Simulation summary

OH-covered a-SiO2 with 4.1 OH sites per nm², reaction (O)2Si(SiCl3)Cl* + H2O → (O)2Si(SiCl3)(OH)* + HCl (co-reactant's ligand exchange; following O-H* + Si2Cl6 → O-Si(SiCl3)Cl2* + HCl and then O-H* + O-Si(SiCl3)Cl2* → (O)2Si(SiCl3)Cl* + HCl; the grafted Si is bonded to two O of the surface; SiCl3 = trichlorosilyl), A_cell = 1.45 nm² / transition-state theory on HSE06-D3(BJ)//r²SCAN+rVV10 with a CCSD(T) cluster correction (remark: r2SCAN+rVV10 missed its lab check on barriers; a higher saddle may lie on the way; one patch of a glass that a learned potential made) / log10 of the rate constant of crossing the barrier in s⁻¹ (from the adsorbed state, 300 °C): 3.6 / log10 of the rate constant of crossing the barrier in s⁻¹ (from the adsorbed state, 400 °C): 4.7
β-phase Si3N4(0001) with surface group densities of 6.0 nm⁻² (NH2) and 6.0 nm⁻² (NH), reaction N-H* + HfBr4 → N-HfBr3* + HBr (first ligand exchange), in-plane supercell area 1.50 nm² / transition-state theory on HSE06-D3(BJ)//r²SCAN+rVV10 (remark: r2SCAN+rVV10 missed its lab check on barriers; a lower path may exist; the products lie above the transition state) / log10 of the rate constant of crossing the barrier in s⁻¹ (from the adsorbed state, 100 °C): 4.0 / log10 of the rate constant of crossing the barrier in s⁻¹ (from the adsorbed state, 200 °C): 5.7 / log10 of the rate constant of crossing the barrier in s⁻¹ (from the adsorbed state, 300 °C): 6.8 / log10 of the rate constant of crossing the barrier in s⁻¹ (from the adsorbed state, 400 °C): 7.5